First-principles data

We ran r2SCAN+U on GeMoO4 (I4_1md) and found that its maximum magnetic moment on an individual atom is 1.13 μB, its saturation magnetization is 0.37 T and its E(lowest non-FM order) − E(FM) is 11 meV per magnetic atom. When Sn4TeS3 (Pm) is calculated with optB86b-vdW, the computed Eg is 0.48 eV. When Er2OsCd (P4/mmm) is calculated with r2SCAN+rVV10, the enthalpy of formation is -0.41 eV/atom. When SrCoSi (P4/nmm) is calculated with DFT (r2SCAN), the enthalpy of formation is -0.42 eV/atom. We ran DFT (r2SCAN) on the (103) surface of MgCdZn2S4 (I-42m) and found that its surface energy σ is 0.70 J m-2. When ordered Sn0.75Ge0.25O2 (Immm) is calculated with hybrid DFT (HSE06), the volume per atom is 11.3 Å³ per atom. When Pt8Te (I4/mmm) is calculated with DFT (r2SCAN), the ρ_calc is 19.50 g/cm^3, the E_hull (compound itself excluded from the hull) is 118 meV per atom, the cohesive energy (E_coh) is 5.27 eV/atom and the electronic density of states at the Fermi level N(EF) is 0.94 per eV per atom. When SrAu3In3 (Pmmn) is calculated with DFT (r2SCAN), the computed Eg is 0.00 eV. We ran DFT (r2SCAN) on the (20-21) facet of MgNi3Rh3P4 (P-6m2) (remark: on the NiP side of (20−21), next to Ni and Rh) and found that its r2SCAN dissociative adsorption energy of CH4 (adjacent fragments) is -0.20 eV. We ran hybrid DFT (HSE06) on Sr5Ta4O15 (P-3m1) and found that its volume per atom is 13.3 Å³ per atom. We ran DFT (r2SCAN) on KGdPdO3 (C2/m) and found that its maximum magnetic moment on an individual atom is 6.86 μB, its saturation magnetization is 0.00 T and its E(lowest non-FM order) − E(FM) is -2 meV per magnetic atom. When Nb5Pt (Cmmm) is calculated with DFT (r2SCAN), the volume per atom is 17.4 Å³ per atom.